First-principles data

Ge_Al in NiAl(100) (Al termination, depth 2.9 Å) by RPBE on rescaled rev-vdW-DF2 geometries (remark: the same calculation in rev-vdW-DF2 missed its lab check on pure metals) -> ΔE_seg (this site minus the equivalent site at 5.7 Å depth) 0.05 eV
Al (space group Fm-3m), Li solute atom at an Al lattice site, coherent TB on (111), by RPBE on rescaled r²SCAN geometries (VASP) (remark: not checked against measurements) -> E_seg at the site nearest the fault plane, negative for binding 0.041 eV, segregation energy at the lowest-energy site near the fault (negative = bound) -0.024 eV